formula & symmetry & system & method & remark & ⁶⁷Zn Fermi contact parameter a [MHz] & axial hyperfine parameter b(⁶⁷Zn) (where A∥ = a + 2b) [MHz] \\
\hline
InGaZnO4 & P2/m & complex of a vacancy on the Ga sublattice and a Si substitutional on Ga, Ga and Zn ordered in rows, charge -1, spin 1/2, about C1 symmetry, nucleus: Zn with 4 O at 1.91 to 2.01 Å, 2.27 Å from the atom with the most spin & HSE06 hybrid DFT & this charge is never the stable one; the isotropic part lacks core polarization & -29.4 & 3.50 \\
ZnO & - & complex of H in an interstitial position and a vacancy on the Zn sublattice, charge 0, spin 1/2, about C1 symmetry, nucleus: Zn with 4 O at 1.94 to 2.00 Å, 2.0 Å from the atom with the most spin, the lower in isotropic coupling's size of 2 such & DD-PBE0 on HSE06 geometries & the isotropic part lacks core polarization & -18.0 & -1.73 \\